Computed values

When Pnnm CuSe$_{2}$(001) deposited on Cc Cu$_{2}$SnS$_{3}$(010) is calculated with r2SCAN+rVV10 (remark: this method failed a lab check: work of separation), the work of separation is 0.72 J/m².
We ran r2SCAN+rVV10 on bilayer Bi2S3 (remark: this method failed a lab check: work of separation) and found that its work of separation is 0.27 J/m².
We ran r2SCAN+rVV10 on Fm-3m PbTe(100) deposited on Fm-3m CaO(100) and found that its work of separation is 0.49 J/m², its shortest distance across is 2.95 Å and its interface dipole is 1.35 eV.
We ran r2SCAN+rVV10 on MoO$_{2}$(−101) covered by Ta(110) (remark: this method failed its lab check) and found that its work of separation is 4.02 J/m², its work of adhesion (at most twice the metal's surface energy) is 4.02 J/m² and its contact angle is 66 degrees.
When Fm-3m Ar(100) deposited on Fm-3m CaSe(100) is calculated with r2SCAN+rVV10, the work of separation is 0.11 J/m², the shortest distance across is 3.45 Å and the interface dipole is -0.08 eV.
When R-3m Pt3Te4(0001) on I-42d ZnSnAs2(110) is calculated with r2SCAN+rVV10 (remark: this method failed a lab check: work of separation), the work of separation is 0.48 J/m².
When P4/mmm TaRu(101) deposited on Fddd Sc$_{2}$Se$_{3}$(001) is calculated with r2SCAN+rVV10 (remark: this method failed a lab check: work of separation), the work of separation is 1.72 J/m².
We ran r2SCAN+rVV10 on P6$_{3}$mc ZnS(0001)A [4H polytype] deposited on R-3m SnSb$_{2}$Te$_{4}$(0001) and found that its work of separation is 0.36 J/m², its shortest distance across is 2.56 Å and its interface dipole is 0.21 eV.
When P6$_{3}$/mcm Zr$_{5}$Ge$_{3}$(10-10) deposited on P-6m2 MoP(0001) is calculated with r2SCAN+rVV10, the work of separation is 4.37 J/m², the shortest distance across is 2.55 Å and the contact potential is 0.13 eV.
When Fm-3m PtSn$_{2}$(111) deposited on Fm-3m HfO$_{2}$(111) is calculated with r2SCAN+rVV10 (remark: this method failed a lab check: work of separation), the work of separation is 0.43 J/m².
When YVO$_{4}$(110) covered by Cr(110) is calculated with r2SCAN+rVV10 (remark: this method failed a lab check: a work of adhesion's change between two substrates), the work of separation is 1.85 J/m², the work of adhesion (at most twice the metal's surface energy) is 1.85 J/m² and the contact angle is 114 degrees.
When P-43n Ag$_{3}$PO$_{4}$(110) deposited on P-4m2 InGaAs$_{2}$(100) [zincblende (110)] is calculated with r2SCAN+rVV10, the work of separation is 1.13 J/m², the shortest distance across is 1.92 Å and the interface dipole is 0.38 eV.